DFT results

* ZnGeAs2 in #39: GGA-PBEsol E − E(I-42d ordering) 24.59 meV/atom
* CdSnSb2 in #25: PET-OMat-S (machine-learned potential) E − E(I-42d ordering) 10.22 meV/atom
* LiAlO2 in #8: HSE E − E(I-42d ordering) 103.7 meV/atom
* CuAlSe2 in #160: GGA-PBEsol E − E(I-42d ordering) 83.84 meV/atom
* ZnSnAs2 in Amm2: mBEEF (remark: doubtful: it includes the strain energy of another functional's geometry) E − E(I-42d ordering) 50.55 meV/atom
* Mg2STe in #8: SevenNet-l3i5 (machine-learned potential) E − E(I-42d ordering) 29.86 meV/atom
* AgGaSe2 in Aem2: GGA-PBEsol E − E(I-42d ordering) 40.46 meV/atom
* CuInS2 in #39: r2SCANh (remark: doubtful: it includes the strain energy of another functional's geometry) E − E(I-42d ordering) 38.47 meV/atom
* Ga2SiSe in Pmm2: vdW-DF-cx E − E(I-42d ordering) 14.47 meV/atom
* Hf2Pt2GaBi in #31: vdW-DF-cx (remark: doubtful: it includes the strain energy of another functional's geometry) E − E(I-42d ordering) 2.744 meV/atom
* Hf2RuPdP2 in #25: GGA-PBEsol E − E(I-42d ordering) 3.690 meV/atom
* CdSnP2 in P-4m2: GGA-PBEsol (remark: doubtful: it relaxed to a cell whose proportions differ from the given one's by over 8%) E − E(I-42d ordering) 21.89 meV/atom
* Ga2AsSb in #43, I-4 order: r²SCAN E − E(I-42d ordering) 0.000 meV/atom
* CuGaO2 in #5, I-4 order: r²SCAN (remark: doubtful: it includes the strain energy of another functional's geometry) E − E(I-42d ordering) -7.933 meV/atom
* CdSiAs2 in #8: DFT-LDA (remark: doubtful: it includes the strain energy of another functional's geometry) E − E(I-42d ordering) 160.5 meV/atom
* NiGaSe2 in Pmm2: MACE-MPA-0 (machine-learned potential) (remark: doubtful: it relaxed to a cell whose proportions differ from the given one's by over 8%) E − E(I-42d ordering) 14.88 meV/atom